First-principles data

| Crystal | Space group | Case | Theory | Result |
|---|---|---|---|---|
| NaCeP2Se6 | P21/c | - | r2SCAN+rVV10 | electric field gradient V<sub>zz</sub> at Na 0.42 ×10²¹ V/m²; η of the EFG at Na 0.70; absolute value of the nuclear quadrupole coupling constant of sodium 1.05 MHz; highest nuclear quadrupole resonance frequency of sodium 0.567 MHz |
| HfAu3 | I4/mmm | - | r2SCAN | average Bader volume of Hf 12.9 Å^3; average Bader volume of Au 19.8 Å^3 |
| F<sub>6</sub>MnNi | R-3, #148 | - | GW (G₀W₀@r2SCAN) | computed electronic band gap 3.8 eV |
| Cs<sub>6</sub>F<sub>12</sub>V | R-3, #148 | - | r2SCAN | net magnetic moment μ 0.1 μB/atom |
| AgInCr<sub>2</sub>O<sub>8</sub>·2H<sub>2</sub>O | P-1, #2 | - | r2SCAN | electron m* at 9° relative to [1−10] 2.3 mₑ; conduction-band effective mass along the [111] axis 4.1 mₑ; electron m* at 16° relative to [11−1] 5.9 mₑ |
| AuCl<sub>2</sub>Tl | R-3m, #166 | - | r2SCAN + spin-orbit coupling | magnitude of the valence-band spin splitting 0.00 meV; coefficient α of the SOC-induced valence-band spin splitting 0.00 eV Å; spin splitting of the conduction band 0.00 meV; spin-splitting coefficient α for conduction electrons 0.00 eV Å |
| Pt2AuAl | P4/mmm | - | r2SCAN | volume-specific absorption cross-section σ<sub>abs</sub>/V of a small sphere in H₂O (400–700 nm) 23 μm²/μm³; volume-specific absorption cross-section σ<sub>abs</sub>/V of a small sphere in H₂O (700–1350 nm) 4.2 μm²/μm³ |
| As<sub>2</sub>HfSc | R-3m, #166 | - | r2SCAN | lightness (L*) 66; CIELAB red-green coordinate a* 0.00; color parameter b* -5; C*<sub>ab</sub> 5 |
| Au<sub>8</sub>CrIn<sub>2</sub> | Immm, #71 | - | r2SCAN | electric field gradient V<sub>zz</sub> at Cr -2.08 ×10²¹ V/m²; η of the EFG at Cr 0.42; absolute value of the nuclear quadrupole coupling constant of chromium 7.53 MHz; highest nuclear quadrupole resonance frequency of chromium 3.87 MHz; electric field gradient V<sub>zz</sub> at In -9.83 ×10²¹ V/m²; η of the EFG at In 0.68 |
| CuC10N4H4S4Cl2 | P-1 | - | r2SCAN+rVV10 shifted to the HSE06 gap | principal refractive index at 589 nm (21° from a) 1.71; index of refraction at 589 nm along a principal axis tilted 49° from b 2.14; index of refraction at 589 nm along a principal axis tilted 43° from b 3.00 |
| ScCrTeO6 | P-31c | - | r2SCAN+U | largest sphere-integrated spin magnetic moment 2.42 μ_B |
| N<sub>7</sub>P<sub>3</sub>Pu<sub>2</sub> | P2<sub>1</sub>2<sub>1</sub>2, #18 | - | r2SCAN | electron band mass 11.00 mₑ |
| P<sub>3</sub>Rh<sub>3</sub>Sr | C2/m, #12 | - | r2SCAN | average net Bader charge per Sr atom 1.46 e; average net Bader charge per Rh atom -0.26 e; average net Bader charge per P atom -0.23 e |
| As<sub>2</sub>CdK<sub>2</sub>Rb<sub>2</sub> | R-3m, #166 | - | r2SCAN+rVV10 | bulk modulus B<sub>0</sub> 16 GPa |
| La2IrZnIn | P21/m | 193Ir Mössbauer spectrum | r2SCAN | δ<sub>IS</sub> (Ir, rel. to Ir metal) 2.01 mm/s |
| BaMgSn<sub>2</sub> | Pnma, #62 | - | r2SCAN | average interband dielectric loss factor ε″ over the 800–2500 nm band 17 |